Calculated properties

Mg₃AsP in Cmme, orthorhombic / SevenNet-0 (machine-learned potential) (remark: doubtful: the cell and its end members may not have kept one structure) / energy of mixing from Mg3P2 and Mg3As2 in the Pn-3m structure: -6.730 meV/atom
Mg6As3P in R-3m / DFT-PBE (remark: doubtful: it includes the strain energy of another functional's geometry) / energy of mixing from Mg3P2 and Mg3As2 in the Pn-3m structure: 1.101 meV/atom